{"formula": "interstitial H near the pseudomorphic In0.5Ga0.5As/InP(001) interface", "case": "1.1 Å into the InP from interface 1, bonded to 1 P at charge +1, bonded to 2 In at charge -1, Fermi level at the VBM of In0.5Ga0.5As, against H2 molecules", "xc": "HSE06", "remark": "one site in one model; its depth differs with its charge; not checked against measurements", "formation energy of the +1 charge state [eV]": 0.55}
{"formula": "CH3CCHCCH2 adsorbed on the Al-terminated Ni2Al3(10-11) surface", "xc": "rev-vdW-DF2", "remark": "this method missed its lab check", "energy of formation from CH4(g) and H2(g) [eV]": 4.20}
{"formula": "intact O2 molecule in the interstitial space of amorphous In–Ga–Zn oxide (In/Ga/Zn = 1/4/1)", "case": "adjacent to a void, where the 0 charge state is a spin-triplet O2 molecule with one O coordinated to no cation and the other to In at 2.50 Å, Fermi energy at the conduction band edge, with respect to gaseous O2", "xc": "HSE06", "remark": "a learned potential made the glass; not checked against measurements, and a related check on crystals missed; without dispersion; one site in one model", "energy required to form the defect in charge state 0 [eV]": 1.47, "energy required to form the defect in charge state -1 [eV]": 0.46, "energy required to form the defect in charge state -2 [eV]": -0.34}
{"formula": "interstitial hydrogen near the SiO2/Si(001) heterointerface", "case": "depth 1.2 Å into Si measured from interface 1, 2 Si neighbours bonded at charge +1, 1 Si at charge -1, Fermi energy at the Si VBM, H2-molecule reference", "xc": "r²SCAN", "remark": "one site in one model; not checked against measurements", "formation energy of the +1 charge state [eV]": 0.67, "formation energy of the 0 charge state [eV]": 1.17, "formation energy of the -1 charge state [eV]": 1.60}
{"formula": "F occupying the oxygen site in a-InGaZnO4", "case": "O position, pre-defect bond distances (Å): 1.90 (Ga), 2.13 (Zn), 2.18 (In), 2.25 (In), E_C − E_F = 0, ref. ½F2 and ½O2", "xc": "HISS", "remark": "a learned potential made the glass; not checked against measurements; one site in one model", "energy required to form the defect in charge state +1 [eV]": -0.40}
{"formula": "CH3CH(CH2)CH3 adsorbed on Al-terminated γ-TiAl(110) precovered with 4.4 Al(CH3) per nm²", "case": "supercell area of 1.37 nm²", "xc": "RPBE//rev-vdW-DF2", "remark": "the same calculation in rev-vdW-DF2 missed its lab check on clean surfaces", "energy of formation from CH4(g) and H2(g) [eV]": 3.90, "shift in adsorption energy vs. the clean surface (positive if weaker) [eV]": 0.55}
{"formula": "germanium vacancy near the interface of SiO2 with the (001) surface of relaxed Si0.25Ge0.75", "case": "9.0 Å from interface 2 into the Si0.25Ge0.75, site bonded to 3 Ge plus 1 Si, E_F at Si0.25Ge0.75 valence-band top, chemical potential from Ge", "xc": "r²SCAN", "remark": "one site in one model; a nearby site is lower; a lower state of another sort isn't counted; not checked against measurements", "formation energy of the 0 charge state [eV]": 3.38, "formation energy of the -1 charge state [eV]": 3.39}
{"formula": "amorphous indium gallium zinc oxide (In:Ga:Zn = 3:1:1 in atomic ratio) with interstitial oxygen", "case": "at a site where it rests at charge 0 as a peroxide ion, with O bonded to Zn at 1.97 Å, Ga at 2.04 Å, and O bonded to In at 2.09 Å, In at 2.19 Å, Fermi level at the conduction band minimum, against ½O2", "xc": "r²SCAN", "remark": "a learned potential made the glass; not checked against measurements, and a related check on crystals missed; a single hole may be bound too weakly; one site in one model; includes a lasting rearrangement of the glass", "energy required to form the defect in charge state -1 [eV]": 0.64}
{"formula": "SiOC(CH3)(CHC(CH3)(O)) surface species on Co/Si-terminated CoSi2(110)", "xc": "r²SCAN+rVV10//rev-vdW-DF2", "remark": "the same calculation in rev-vdW-DF2 missed its lab check", "energy of formation from CH4(g), H2O(g), SiH4(g) and H2(g) [eV]": 3.95}
{"formula": "CH2 adsorbed on the CH3-precovered Si-terminated NbSi2(10-12) surface (7.8 CH3/nm²)", "case": "supercell area of 1.53 nm²", "xc": "RPBE//rev-vdW-DF2", "remark": "the same calculation in rev-vdW-DF2 missed its lab check on clean surfaces; the surface itself rearranges; an adsorbed state may be short-lived; may include a further rebuilding of the surface", "energy of formation from CH4(g) and H2(g) [eV]": 1.71, "shift in adsorption energy vs. the clean surface (positive if weaker) [eV]": 0.81}
{"formula": "SiCl2OH adsorbed on the Si-terminated Mo5Si3(110) surface", "xc": "optB88-vdW//rev-vdW-DF2", "remark": "the same calculation in rev-vdW-DF2 missed its lab check", "energy of formation from H2O(g), SiH4(g), HCl(g) and H2(g) [eV]": -3.92}
{"formula": "O_i near the a-SiO2/a-InGaZnO4 interface", "case": "amorphous InGaZnO4 layer, 3.7 Å away from interface 1, bonded to 1 oxygen when the charge is +2, and to 2 gallium and 1 indium when it is -2, Fermi level at the top of the valence band of amorphous InGaZnO4, with respect to O2 molecules", "xc": "HSE06", "remark": "one site in one model; the defect moves or rebonds away from this site; not checked against measurements", "formation energy of the 0 charge state [eV]": 1.23}
{"formula": "O* on Mo(321) with 7.8 pre-adsorbed O* per nm²", "case": "supercell area of 1.67 nm²", "xc": "optB88-vdW//rev-vdW-DF2", "remark": "the same calculation in rev-vdW-DF2 missed its lab check on clean surfaces; the layer rearranges into a higher form than its reference, and a lower one may exist", "energy of formation from H2O(g) and H2(g) [eV]": -1.52}
{"formula": "Si on Hf's site near the interface of Hf0.5Zr0.5O2/SiO2 on Si(001)", "case": "0.9 Å into the amorphous Hf0.5Zr0.5O2 from interface 2, the first interface of SiO2 with Hf0.5Zr0.5O2, at a site bonded to 6 O, Fermi level at the VBM of Si, against Si and hcp Hf", "xc": "HSE06", "remark": "one site in one model; a hybrid's energy for a metal is a doubtful reference; not checked against measurements", "formation energy of the -1 charge state [eV]": 4.26}
{"formula": "amorphous gallium tin zinc oxide (Ga:Sn:Zn = 1:2:4 in atomic ratio) with interstitial hydrogen", "case": "mean over 4 sites with 1 Sn + 1 Zn around the site, Fermi level at the conduction band minimum, against ½H2", "xc": "HSE06", "remark": "a learned potential made the glass; not checked against measurements", "defect formation energy for q = -1, with only the hydride counted at q = -1 [eV]": 0.83}
{"formula": "O_i near the a-La2O3/a-SiO2 interface", "case": "2.0 Å into the amorphous SiO2 from interface 1, bonded to 1 La + 1 O + 1 Si at charge 0, bonded to 2 Si at charge -2, Fermi level at the VBM of amorphous La2O3, against O2 molecules", "xc": "HISS", "remark": "one site in one model; not converged with the cell's size; not checked against measurements", "formation energy of the 0 charge state [eV]": 1.30}